Calculated properties

amorphous Si3N4 with 4.3 NH2 and 4.3 NH per nm², etch step (*N)2(*NH)Si(NH2) + HF(g) + NH3(g) → (*N)2(*NH)SiF + NH3(g) + NH3(g) (HF replacing NH2, with NH3 as the proton's relay), at the Si that starts bonded to N at 1.71, N at 1.71, N at 1.81 and N at 1.85 Å, whose 1.71 Å bond breaks, 1.16 nm² cell
functional: transition-state theory on RPBE//r2SCAN+rVV10
remark: r2SCAN+rVV10 missed its lab check on barriers; a proton is already shared or passed in the adsorbed state; its edge-sharing tetrahedra may be unusually reactive; one patch of a glass that a learned potential made; one site of one small amorphous model; the surface is metastable, as it has a lower form
log10 of the rate constant of crossing the barrier in s⁻¹ (from the adsorbed state, 25 °C): -8.8
log10 of the rate constant of crossing the barrier in s⁻¹ (from the adsorbed state, 250 °C): 0.9
log10 of the rate constant of crossing the barrier in s⁻¹ (from the adsorbed state, 600 °C): 6.0

bare monoclinic ZrO2(-111), surface Zr atom (bonded to 6 O, and to N of the adsorbate; 0.8 Å below the adsorbate-free surface's top heavy atom; one of 2 alike) beside intact adsorbed Ta(NMe2)5, coverage 0.75 per nm²
functional: r2SCAN on r2SCAN+rVV10 geometries
remark: partly dissociated, with a bond stretched by over 18%
Bader charge of Zr (ground state): 2.65 e
Bader charge of Zr (with the core hole, counting its charge): 2.67 e
range of the initial-state Zr 3d5/2 shifts over the like atoms (highest less lowest): 0.06 eV

a-InGaO (In:Ga = 2:1), O atom (bonded to 3 In and 1 Ga; to 2 In and 1 Ga without the defect; 2.51 Å from the defect) at interstitial H (charge -1; as H on metal; nearest metals In at 1.8 Å, In at 2.3 Å, Ga at 2.5 Å, In at 3.2 Å and Ga at 3.5 Å)
functional: r²SCAN
remark: not checked against measurements; a learned potential made the glass; usually not the lowest form at this charge; without the cell's charged background, about 0.2 eV higher per unit of positive charge; with the core hole its sign may differ
initial-state O 1s binding-energy shift (relative to its element's mean in the defect-free film): -0.19 eV
initial-state O 1s binding-energy shift (relative to the same atom without the defect): -0.12 eV

ruthenium in P6₃/mmc, #194, shear plane (10-11), shear direction [-12-10], remaining stresses zero
functional: r²SCAN
strain normal to the plane (at 1.4% shear strain): 0.0 %
strain normal to the plane (at 3.5% shear strain): 0.1 %
strain normal to the plane (at 7% shear strain): 0.4 %
strain normal to the plane (at 10.5% shear strain): 0.8 %

4-atom Fe nanocluster on the clean (10-10) face of wurtzite-type ZnO, unreacted with the surface
functional: GGA-PBEsol
remark: the same calculation in r2SCAN+rVV10 missed its lab check; the flat form isn't level
energy of the heaped or upright form less the flat-lying form: 0.02 eV

reaction Zr(cyclo[CCHCHCHCH])Cl3* → ZrCl3* + cyclo[CCHCHCHCH]* on Al-terminated D023-ZrAl3(110)
functional: harmonic transition-state theory on r2SCAN+rVV10//rev-vdW-DF2
remark: the same calculation in rev-vdW-DF2 missed its lab check on barriers
log10 of the forward rate constant in s⁻¹ (200 °C): -2.8
log10 of the forward rate constant in s⁻¹ (300 °C): 0.3
log10 of the forward rate constant in s⁻¹ (400 °C): 2.4
log10 of the backward rate constant in s⁻¹ (300 °C, per site at unit coverages): 8.8

Si(001)-2×1 surface with an Ge top layer, clean apart from the reacting site, band of the bend of SiH bonded to two Ge and Si (one mode per cell) at the reacting site after the step SiH2* → SiH* + H* (bridging neighbouring atoms of two dimers in one row (Ge and Ge)), 2.4 nm² surface cell
functional: r2SCAN+rVV10
remark: not checked against measurements; the product may have lower forms
infrared intensity (per cell, field normal to the surface): 0.0 km/mol

4H-silicon carbide, complex formed by a scandium dopant on a silicon site and a vanadium dopant on a silicon site, 4H polytype, charge -1, spin 1/2, on the quasi-cubic site of Si and the quasi-cubic site of Si, about C1 symmetry, nucleus: Si with 4 C at 1.82 to 1.89 Å, 3.14 Å from the atom with the most spin
functional: r2SCAN on HSE06 geometries
remark: the isotropic part lacks core polarization
isotropic ²⁹Si hyperfine coupling a: -38.5 MHz
axial ²⁹Si hyperfine coupling b (A∥ = a + 2b): -2.27 MHz